- tetragonal SnTiO3 (P4mm): AM05 elastic stiffness constant C13 54.54 GPa, elastic stiffness constant C33 50.22 GPa, elastic stiffness constant C44 30.02 GPa, Voigt-Reuss-Hill Poisson ratio ν_VRH 0.269, isotropic aggregate V_P 4.732 km/s, polycrystalline transverse sound velocity 2.660 km/s
- TaCoNiGa (P4/nmm): DFT-r2SCAN magnetic moment per atom 0.3 μB/atom
- Sr4TaVN2O6 (Amm2): DFT-HSE06 mass density 5.936 g cm⁻³, average nearest-neighbor distance ⟨d_NN⟩ 2.062 Å, lattice parameter a 5.584 Å, lattice constant b 12.47 Å, lattice parameter c 5.674 Å, average V-site bond length (6 nearest neighbors) 1.973 Å
- Cd3Hg5Te8 (R3m): Stillinger-Weber (force field) average volume per atom 34 A^3/atom
- Ru4NiAl5 (C2/m), [010] axis strained by +3%, remaining dimensions unchanged: DFT-PBEsol density of electronic states g(E) within roughly 0.2 eV on either side of the Fermi level 0.555 states/eV per atom, E_strain 12.59 meV atom⁻¹, longitudinal stress in uniaxial tension (+) or compression (−) 10.09 GPa
- Ru2Al3 (I4/mmm), at 7.5 GPa: r2SCAN+SOC density of electronic states g(E) within roughly 0.2 eV on either side of the Fermi level 0.228 states/eV per atom
- HgReF6 (R-3): DFT-PBEsol (remark: doubtful) imaginary part of the refractive index at 193 nm 1.018
- Li2HSbS4 (P1): r2SCAN+D3(BJ) (remark: doubtful: it includes the strain energy of another functional's geometry) enthalpy of formation -0.7 eV/atom
- WFeCo4Al2 (R-3m): MACE-MPA-0 (machine-learned potential) elastic stiffness constant C44 56.83 GPa, Voigt-Reuss-Hill Poisson ratio ν_VRH 0.380, isotropic aggregate V_P 5.952 km/s, polycrystalline transverse sound velocity 2.623 km/s, Debye characteristic temperature from elastic data 383.8 K
- Ge5SSe3Te (R3m), R3m configuration, 14% heteroatomic pairs: DFT-r2SCAN mass density 5.276 g cm⁻³, average nearest-neighbor distance ⟨d_NN⟩ 2.641 Å, lattice parameter a 3.947 Å, lattice parameter c 106.3 Å
- Fe3Rh2 (P4/mmm): DFT-PBEsol K_0 217 GPa
- HfNi4Au (F-43m): DFT-HSE06 (remark: without LO-TO splitting) highest Γ-point phonon frequency 372 1/cm